Computed values

Formula & Space group & Functional & Remark & Result \\
\hline
Sc2GaGe2 & Immm & r2SCAN meta-GGA & - & states at the Fermi level per eV per atom of its element (Sc 3d) 0.72; states at the Fermi level per eV per atom of its element (Ga 4s) 0.052; states at the Fermi level per eV per atom of its element (Ga 4p) 0.19; states at the Fermi level per eV per atom of its element (Ge 4s) 0.021; states at the Fermi level per eV per atom of its element (Ge 4p) 0.19 \\
Zr-Co-Rh-Cu compound Zr₈Co₂RhCu & C222 & r2SCAN meta-GGA & - & formation energy -0.25 eV/atom \\
Eu-Ga compound Eu₃Ga₈ & Immm & r2SCAN meta-GGA & - & unscreened plasma energy of free electrons 3.27 eV; least unscreened plasma energy over polarisations 1.87 eV; lowest plasmon 13.04 eV; sunlight absorbed by an opaque piece 45 %; daylight through a 10 nm film 22 %; width of hyperbolic range 0.00 eV \\
Y2GeRuO8 & C2 & r2SCAN meta-GGA & - & Curie Weiss temperature -90 K \\
Zr-Fe-Sn compound ZrFe₆Sn₆ & P6/mmm & r2SCAN + SOC & - & magnetic anisotropy constant -2.18 MJ/m³; magnetic anisotropy energy -0.50 meV per magnetic atom \\
sodium calcium bromide (NaCaBr₃) & R3̄ & r2SCAN+rVV10 & - & electrons per atom (filled shells, Br 4p) 5.7; band centre from the valence band top (filled shells, Br 4p) -0.99 eV \\
Sc6Sn2CN & P4/mmm & r2SCAN meta-GGA & - & unscreened plasma energy of free electrons 3.21 eV; least unscreened plasma energy over polarisations 3.00 eV; lowest plasmon 14.63 eV; sunlight absorbed by an opaque piece 55 %; daylight through a 10 nm film 35 %; width of hyperbolic range 0.00 eV \\
La-Pd-Ag compound La₂PdAg₂ & Amm2 & r2SCAN meta-GGA & metallic, and in good metals electrons carry most of the heat & bulk over shear modulus 3.90; longitudinal sound speed 3.27 km/s; transverse sound speed 1.43 km/s; mean sound speed 1.61 km/s; Debye temperature 164 K; minimum lattice thermal conductivity 0.40 W/(m K) \\